Simulation summary

harmonic transition-state theory on RPBE//rev-vdW-DF2 run on elementary step RuHCl(CO)3* + H* → RuCl(CO)3* + H2* on Ru(0001) (remark: only an estimate, as no saddle converged) finished: log10(k_rev/s⁻¹) at 300 °C, per site at unit coverages = 9.0
harmonic transition-state theory on rev-vdW-DF2 run on MoO2(CH3)I(a) → MoO2I(a) + CH3(a) on the molybdenum (110) surface (remark: this method missed its lab check on barriers; a bond is so stretched that an adsorbate may be little more than its pieces; the barrier may be too low, as DFT didn't follow the whole path) finished: log10(k_rev/s⁻¹) at 300 °C, per site at unit coverages = 5.1